PET-MAD-S 1.6 (machine-learned potential) predicts that InGa2AlSb4 in R3m (-1.5% biaxial strain in the (0001) plane) has a V/N of 29.9 Å³/atom.